{"compound": "Mg10PtBi4", "space_group": "I4/m", "method": "r²SCAN+rVV10", "average Bader volume of Mg [Å3]": 8.5, "average Bader volume of Pt [Å3]": 66.6, "average Bader volume of Bi [Å3]": 61.3}